First-principles data

formula; case; theory; remark; quadrupole coupling C_Q of ⁷¹Ga [MHz]
amorphous multicomponent oxide with In, Ga and Zn cations in a mole ratio of 1:4:1; "Ga atom (bonded to 5 O; 3.53 Å from the defect) at interstitial H (charge +1; as a hydroxyl; nearest metals Ga at 2.4 Å, Zn at 2.5 Å, In at 2.6 Å, In at 2.8 Å and Zn at 3.4 Å)"; HSE06 on r2SCAN geometries; "such values missed their lab check; a learned potential made the glass"; 8.9
amorphous Ga2O3; "Ga atom (bonded to 5 O; 2.87 Å from the defect) at interstitial H (charge -1; as H on metal; nearest metals Ga at 1.6 Å, Ga at 2.0 Å, Ga at 2.7 Å, Ga at 2.9 Å and Ga at 2.9 Å)"; HSE06 on r2SCAN geometries; "such values missed their lab check; a learned potential made the glass; usually not the lowest form at this charge"; 17.2
amorphous multicomponent oxide with In, Ga and Zn cations in a mole ratio of 1:2:1; "Ga atom (bonded to 4 O; 3.96 Å from the defect) at interstitial H (charge -1; as a hydroxyl; nearest metals Zn at 2.3 Å, Zn at 2.4 Å, Zn at 2.6 Å, Ga at 2.8 Å and Ga at 3.5 Å)"; LAK on r2SCAN geometries; "such values missed their lab check; a learned potential made the glass; metals trap two of the electrons, and in HSE06 such forms are almost never as stable as charge +1; includes a lasting rearrangement of the glass"; 24.3
amorphous In-Ga-O with In:Ga = 1:5; Ga atom (bonded to 5 O at 1.90 to 1.98 Å), quenched structure 7, no defects; LAK on r2SCAN geometries; "such values missed their lab check; a learned potential made the glass"; 14.0
amorphous In-Ga-O with In:Ga = 1:2; Ga atom (bonded to 4 O at 1.81 to 1.91 Å), quenched structure 5, no defects; r2SCAN with semicore states; "such values missed their lab check; a learned potential made the glass"; 25.8
amorphous Ga-Zn-O with Ga:Zn = 1:1; Ga atom (bonded to 5 O at 1.86 to 2.08 Å), quenched structure 4, no defects; LAK on r2SCAN geometries; "such values missed their lab check; a learned potential made the glass"; 7.0
amorphous Ga-Zn oxide (Ga:Zn = 5:1); Ga atom (bonded to 4 O at 1.81 to 1.89 Å), defect-free, quenched sample 4; LAK on r2SCAN geometries; "such values missed their lab check; a learned potential made the glass"; -18.3
amorphous multicomponent oxide with In, Ga and Zn cations in a mole ratio of 3:2:1; "Ga atom (bonded to 4 O; 3.96 Å from the defect) at interstitial H (charge -1; as H on metal; nearest metals Ga at 1.6 Å, In at 2.3 Å, Zn at 2.7 Å, In at 2.8 Å and In at 3.3 Å)"; HSE06 on r2SCAN geometries; "such values missed their lab check; a learned potential made the glass; usually not the lowest form at this charge"; -14.2